Calculated properties

the intermediate in the aqueous cleavage of the Si-O bond of Si(OH)3-OH by acid hydrolysis with H3O⁺, 3 further explicit waters, etchant at 1 mol/L, associative path; at this point: adduct by B3LYP-D4/C-PCM → Si-O distance (bond to the leaving group) 1.853 Å
the third transition state in the aqueous cleavage of the Si-O bond of SiF3-OSiH3 (a cluster model of SiO2) by HF, 3 further explicit waters, etchant at 1 mol/L, associative path; at this point: H transfer by B3LYP-D4/C-PCM → Si-O distance (bond to the leaving group) 1.806 Å, magnitude of the imaginary frequency 563 cm-1
fourth transition state in the aqueous cleavage of the Si-O bond of Si(OSiH3)2Cl-OSiH3 (a cluster model of SiO2) by water (helped by H3PO4), 3 further explicit waters, etchant at 1 mol/L, associative path; at this point: Si-O breaks by B3LYP-D4/C-PCM → Si-O distance (bond to the leaving group) 2.296 Å, magnitude of the imaginary frequency 126 cm-1
intermediate in the aqueous cleavage of the Si-O bond of SiH2(OH)-OSiH3 (a cluster model of hydrogen silsesquioxane) by F⁻, 3 further explicit waters, etchant at 1 mol/L, associative path; at this point: adduct by B3LYP-D4/C-PCM → Si-O distance (bond to the leaving group) 1.794 Å, Si-F distance (new bond) 1.771 Å, angle between the new bond and the bond to the leaving group 179 degrees
the third transition state in the aqueous cleavage of the Si-O bond of Si(OSiH3)F2-OSiH3 (a cluster model of SiO2) by two HF, 3 further explicit waters, etchant at 1 mol/L, its parts already together, associative path; at this point: Si-O breaks by B3LYP-D4/C-PCM → Si-O distance (bond to the leaving group) 2.234 Å, magnitude of the imaginary frequency 162 cm-1
first transition state in the aqueous cleavage of the Si-O bond of Si(CH3)3-OSi(OH)3 (a cluster model of a silylated oxide or low-k film) by HF2⁻, 3 further explicit waters, etchant at 1 mol/L, associative path; at this point: Si-F forms and 2 H transfers by B3LYP-D4/C-PCM → Si-O distance (bond to the leaving group) 1.799 Å, magnitude of the imaginary frequency 91 cm-1, Si-F distance (forming bond) 2.128 Å, angle between the forming bond and the bond to the leaving group 172 degrees
INT2 for Si–O cleavage by H2SO4 in the SiO2 cluster model Si(OH)F2-OSiH3 in aqueous solution, 3 further explicit waters, etchant at 1 mol/L, its parts already together, associative path; at this point: adduct by B3LYP-D4/C-PCM → Si-O distance (bond to the leaving group) 1.910 Å
first transition state in the aqueous cleavage of the Si-O bond of Si(OH)3-OSiH3 (a cluster model of SiO2) by HO2⁻ (keeping its O-O bond), 3 further explicit waters, etchant at 1 mol/L, associative path; at this point: Si-O forms by B3LYP-D4/C-PCM → Si-O distance (bond to the leaving group) 1.681 Å, magnitude of the imaginary frequency 120 cm-1, Si-O distance (forming bond) 2.254 Å, angle between the forming bond and the bond to the leaving group 178 degrees
the second transition state in the aqueous cleavage of the Si-O bond of Si(CH2NH2)(OH)2-OSiH3 (a cluster model of a low-k film or a silane's monolayer) by HF2⁻, 3 further explicit waters, etchant at 1 mol/L, associative path; at this point: Si-O breaks by B3LYP-D4/C-PCM → Si-O distance (bond to the leaving group) 2.390 Å, magnitude of the imaginary frequency 127 cm-1
third transition state in the aqueous cleavage of the Si-O bond of Si((CH2)3NH2)(OH)2-OSiH3 (a cluster model of a low-k film or a silane's monolayer) by water, 3 further explicit waters, in pure water, associative path; at this point: Si-O breaks by B3LYP-D4/C-PCM → Si-O distance (bond to the leaving group) 2.286 Å, magnitude of the imaginary frequency 172 cm-1
first transition state in the aqueous cleavage of the Si-O bond of Si(OH)3-OSi(OH)3 (a cluster model of SiO2) by acid hydrolysis with H3O⁺, 1 further explicit water, etchant at 1 mol/L, associative path; at this point: Si-O forms and H transfer by B3LYP-D4/C-PCM → Si-O distance (bond to the leaving group) 1.790 Å, magnitude of the imaginary frequency 428 cm-1, Si-O distance (forming bond) 2.033 Å, angle between the forming bond and the bond to the leaving group 179 degrees
the second intermediate in the aqueous cleavage of the Si-O bond of Si(CH2NH2)(OH)2-OSiH3 (a cluster model of a low-k film or a silane's monolayer) by water (helped by H3PO4), 3 further explicit waters, etchant at 1 mol/L, associative path; at this point: adduct by B3LYP-D4/C-PCM → Si-O distance (bond to the leaving group) 1.813 Å
aqueous Si(OH)2F-OH, before any attack on the bond shown by the dash by B3LYP-D4/C-PCM → Si-O distance (bond to the leaving group) 1.617 Å
third intermediate in the aqueous cleavage of the Si-O bond of SiF3-OSi(OH)3 (a cluster model of SiO2) by H2SO4, 3 further explicit waters, etchant at 1 mol/L, its parts already together, associative path; at this point: adduct by B3LYP-D4/C-PCM → Si-O distance (bond to the leaving group) 1.968 Å
first transition state in the aqueous cleavage of the Si-O bond of Si(OH)3-OAl(OH)3⁻ (a cluster model of a silicate of Al) by H3PO4, 3 further explicit waters, etchant at 1 mol/L, associative path; at this point: Si-O forms by B3LYP-D4/C-PCM → Si-O distance (bond to the leaving group) 1.607 Å, magnitude of the imaginary frequency 125 cm-1, Si-O distance (forming bond) 2.225 Å, angle between the forming bond and the bond to the leaving group 87 degrees
intermediate formed during Si–O scission of Si(OSiH3)2(OH)-OSiH3 (SiO2 model cluster) by OH⁻ in water, 3 further explicit waters, etchant at 1 mol/L, associative path; at this point: adduct by B3LYP-D4/C-PCM → Si-O distance (bond to the leaving group) 1.794 Å
transition state in the aqueous cleavage of the Si-O bond of Si(CH3)2(OH)-OSi(OH)3 (a cluster model of a low-k organosilicate) by F⁻, 3 further explicit waters, etchant at 1 mol/L, direct path with no adduct; at this point: Si-F forms and Si-O breaks by B3LYP-D4/C-PCM → Si-O distance (bond to the leaving group) 1.860 Å, magnitude of the imaginary frequency 80 cm-1, Si-F distance (forming bond) 1.763 Å, angle between the forming bond and the bond to the leaving group 82 degrees
the second transition state in the aqueous cleavage of the Si-O bond of Si(OSiH3)3-OH (a cluster model of SiO2) by HF, 3 further explicit waters, etchant at 1 mol/L, associative path; at this point: 2 H transfers by B3LYP-D4/C-PCM → Si-O distance (bond to the leaving group) 1.776 Å, magnitude of the imaginary frequency 439 cm-1
third transition state in the aqueous cleavage of the Si-O bond of Si(OSiH3)2Cl-OSiH3 (a cluster model of SiO2) by water (helped by H3PO4), 3 further explicit waters, etchant at 1 mol/L, associative path; at this point: 2 H transfers by B3LYP-D4/C-PCM → Si-O distance (bond to the leaving group) 1.830 Å, magnitude of the imaginary frequency 591 cm-1
reaction of SiH2Cl2 with HCOOH to form SiHCl2OCHO and H2 in the gas phase by ωB97X-D3(BJ) → Si-O distance (new bond in the first product) 1.67 Å, Si-O Mayer bond order (new bond in the first product) 1.11, Hirshfeld charge on the Si in the first product 0.41 e, H-H distance (new bond in the second product) 0.76 Å, H-H Mayer bond order (new bond in the second product) 1.00
the second transition state in the aqueous cleavage of the Si-O bond of Si(CH2NH2)(OH)2-OSiH3 (a cluster model of a low-k film or a silane's monolayer) by HF, 3 further explicit waters, etchant at 1 mol/L, associative path; at this point: Si-O breaks by B3LYP-D4/C-PCM → Si-O distance (bond to the leaving group) 2.386 Å, magnitude of the imaginary frequency 135 cm-1
third transition state in the aqueous cleavage of the Si-O bond of Si(OSiH3)2(OH)-OSiH3 (a cluster model of SiO2) by water (helped by NH4⁺), 3 further explicit waters, etchant at 1 mol/L, associative path; at this point: Si-O breaks by B3LYP-D4/C-PCM → Si-O distance (bond to the leaving group) 2.195 Å, magnitude of the imaginary frequency 87 cm-1
gas-phase reaction Si(CH3)3(OCH3) + Si(OH)(OSiH3)3 → Si(CH3)3(OSi(OSiH3)3) + CH3OH, second reactant: a molecular model of a lone silanol; surface modeled: silica by ωB97X-D3(BJ) → Si-O distance (reacting bond in the first reactant) 1.66 Å, Si-O Mayer bond order (reacting bond in the first reactant) 1.12, Hirshfeld charge on the Si in the first reactant 0.43 e, H-O distance (reacting bond in the second reactant) 0.96 Å, H-O Mayer bond order (reacting bond in the second reactant) 0.93
second transition state in the aqueous cleavage of the Si-O bond of Si(OSiH3)3-OH (a cluster model of SiO2) by H2O2 (keeping its O-O bond), 3 further explicit waters, etchant at 1 mol/L, associative path; at this point: Si-O breaks by B3LYP-D4/C-PCM → Si-O distance (bond to the leaving group) 2.236 Å, magnitude of the imaginary frequency 110 cm-1
initial intermediate in aqueous-phase Si–O bond breaking by HF in the Si(OH)3–OSiH3 cluster model of SiO2, 6 further explicit waters, etchant at 1 mol/L, associative path; at this point: adduct by B3LYP-D4/C-PCM → Si-O distance (bond to the leaving group) 1.755 Å, Si-F distance (new bond) 1.742 Å, angle between the new bond and the bond to the leaving group 178 degrees
intermediate in the aqueous cleavage of the Si-O bond of Si(OH)3-OH by HF, 1 further explicit water, etchant at 1 mol/L, associative path; at this point: adduct by B3LYP-D4/C-PCM → Si-O distance (bond to the leaving group) 1.918 Å, Si-F distance (new bond) 1.699 Å, angle between the new bond and the bond to the leaving group 178 degrees
fourth transition state in the aqueous cleavage of the Si-O bond of Si(OSiH3)(OH)2-OSiH3 (a cluster model of SiO2) by water (helped by NH4⁺), 3 further explicit waters, etchant at 1 mol/L, associative path; at this point: Si-O breaks by B3LYP-D4/C-PCM → Si-O distance (bond to the leaving group) 2.185 Å, magnitude of the imaginary frequency 89 cm-1
third intermediate in the aqueous cleavage of the Si-O bond of Si(OH)2F-OSi(OH)3 (a cluster model of SiO2) by NH3, 3 further explicit waters, etchant at 1 mol/L, associative path; at this point: adduct by B3LYP-D4/C-PCM → Si-O distance (bond to the leaving group) 1.987 Å, Si-N distance (new bond) 1.943 Å, angle between the new bond and the bond to the leaving group 178 degrees
the second transition state in the aqueous cleavage of the Si-O bond of Si(OH)3-OSiH3 (a cluster model of SiO2) by HF, 1 further explicit water, etchant at 1 mol/L, associative path; at this point: 2 H transfers by B3LYP-D4/C-PCM → Si-O distance (bond to the leaving group) 1.759 Å, magnitude of the imaginary frequency 190 cm-1
second transition state in the aqueous cleavage of the Si-O bond of SiF-O at a corner of the cage Si4O6, whose other corners bear H (a cluster model of SiO2) by H3PO4, 3 further explicit waters, etchant at 1 mol/L, associative path; at this point: Si-O forms by B3LYP-D4/C-PCM → Si-O distance (bond to the leaving group) 1.693 Å, magnitude of the imaginary frequency 58 cm-1, Si-O distance (forming bond) 3.108 Å, angle between the forming bond and the bond to the leaving group 177 degrees
aqueous Si(OSi(OH)3)2(OH)-OSi(OH)3, reactant, before attack at the bond written as a dash by B3LYP-D4/C-PCM → Si-O distance (bond to the leaving group) 1.620 Å
fourth transition state in the aqueous cleavage of the Si-O bond of SiF3-OSi(OH)3 (a cluster model of SiO2) by water (helped by ethylenediamine), 3 further explicit waters, etchant at 1 mol/L, associative path; at this point: Si-O breaks and H transfer by B3LYP-D4/C-PCM → Si-O distance (bond to the leaving group) 2.397 Å, magnitude of the imaginary frequency 70 cm-1